DFT results

RbAgO$_2$(100) slab in Cmcm, slab thickness = 7.0 Å by r²SCAN+rVV10 -> conduction band minimum below the vacuum level 3.4 eV
KRhSe2 in R3m, (11-20) surface, 9.6 Å film by r2SCAN -> γ$_{surf}$ 0.7 J m⁻²